{"formula": "Al3PAs2", "sg": "Imm2", "xc": "PBEsol+D3(BJ)", "atomic volume [A^3/atom]": 21.8}
{"formula": "HfZrSe2Te2", "sg": "P-3m1", "xc": "r²SCAN+D3(BJ)", "N(E) within ~0.2 eV of EF [states/eV per atom]": 0.212}
{"formula": "palladium manganese oxide PdMnO2", "sg": "R-3m", "xc": "HSE06", "remark": "without LO-TO splitting", "highest Γ-point phonon frequency [cm^-1]": 589}
{"formula": "CaZn5S4Te2", "sg": "P3m1", "xc": "r²SCAN", "formation enthalpy [eV/atom]": -0.89}
{"formula": "hafnium tantalum nitride Hf3TaN3", "sg": "R3m", "case": "keeping the Hf3ZrN3 lattice", "xc": "PBEsol", "N(E) within ~0.2 eV of EF [states/eV per atom]": 0.448}
{"formula": "HfSn4Se9Te", "sg": "P3m1", "xc": "rVV10", "calculated bandgap energy [eV]": 0.00}
{"formula": "Ag-Pd-Sn compound Ag2PdSn", "sg": "Amm2", "case": "keeping the Ag2InSn lattice", "xc": "HSE06", "N(E) within ~0.2 eV of EF [states/eV per atom]": 0.260, "average band velocity magnitude at EF [10⁵ m/s]": 7.449}
{"formula": "Sr-Mg-Cu compound SrMg3Cu2", "sg": "P6/mmm", "xc": "PET-OMat-S (machine-learned potential)", "Hill-averaged shear modulus GH [GPa]": 20.03, "Hill Young's modulus EH [GPa]": 51.31, "C11 [GPa]": 59.04, "C12 [GPa]": 22.36, "C13 [GPa]": 31.96, "C33 [GPa]": 61.96}
{"formula": "PdTeO3", "sg": "P21/m", "xc": "r²SCAN+rVV10", "lattice parameter along the a axis [Å]": 3.885, "lattice parameter b [Å]": 6.245, "unit-cell parameter c [Å]": 6.397, "mass per unit volume [g/cc]": 6.190, "mean nearest-neighbor separation [Å]": 1.929, "conventional unit-cell parameter β [deg]": 102.9}
{"formula": "titanium molybdenum carbide TiMoC", "sg": "R-3m", "case": "keeping the TiNbC lattice", "xc": "SG4", "N(E) within ~0.2 eV of EF [states/eV per atom]": 0.906}
{"formula": "Bi4Sb2S3", "sg": "P-3m1", "xc": "LDA", "formation enthalpy [eV/atom]": -0.18}
{"formula": "CaZnSi", "sg": "I41md", "xc": "PBEsol", "remark": "without LO-TO splitting", "highest Γ-point phonon frequency [cm^-1]": 334}